When the (010) surface of CdHg2Te3 [Cc] (13.8 Å film) is calculated with DFT-PBEsol, the conduction band minimum below the vacuum level is 4.41 eV.
When BaH2TeO2F4(100) surface [#31] (12.3 Å film) is calculated with DFT-PBEsol, the conduction band minimum below the vacuum level is 2.28 eV.
When Ba2MgBi2(110) surface [#36] (14.4 Å film) is calculated with DFT-r2SCAN, the conduction band minimum below the vacuum level is 2.00 eV.
When the (001) surface of BaTeS3 [Pnma] (22.0 Å film) is calculated with HISS, the conduction band minimum below the vacuum level is 2.48 eV.
When the (110) face of HfSiO4 (hafnium(IV) silicate) [#141] (7.0 Å film) is calculated with DFT-r2SCAN, the conduction band minimum below the vacuum level is 3.31 eV.
We ran TM on SrLaAuSTe2(010) surface [#63] (21.6 Å film) and found that its conduction band minimum below the vacuum level is 2.87 eV.
We ran DFT-PBEsol on BaCuAs(110) surface [#109] (9.4 Å film) and found that its conduction band minimum below the vacuum level is 2.85 eV.
We ran DFT-PBEsol on the (101) surface of MgGa2Te4 [I-42m] (10.7 Å film) and found that its conduction band minimum below the vacuum level is 4.15 eV.
We ran DFT (LDA) on BaGaAlTe4(100) surface [#125] (16.8 Å film) and found that its conduction band minimum below the vacuum level is 4.27 eV.
We ran DFT-r2SCAN on Ruddlesden–Popper NaPrTiO4(100) surface (7.4 Å film) and found that its conduction band minimum below the vacuum level is 2.11 eV.
When a freestanding sheet of WMoSeTe3 [#31] (1 layer) is calculated with SCAN (remark: doubtful), the conduction band minimum below the vacuum level is 3.94 eV.
When PdAg2F5(110) surface [#15] (9.6 Å film) is calculated with DFT-PBEsol, the conduction band minimum below the vacuum level is 5.38 eV.